Within r2SCAN, MgZnO2 (Pmc21) with H on 6.25% of the O sites (2.6×10²¹ cm⁻³) (ordered alloy, periodic array of neutral dopants, site beside 2 Mg and 2 Zn, at the undoped r2SCAN lattice, site symmetry m) (remark: not checked against measurements; another form is close in energy, and other methods may prefer it) is found to have a lattice strain along a if the cell were freed of 0.422 %, a lattice strain along b if the cell were freed of 0.390 %, a lattice strain along c if the cell were freed of 0.407 %, a linear lattice strain per dopant density of 1.53 Å³ and a calculated change in the band gap from the dopants' lattice strain alone of -0.038 eV.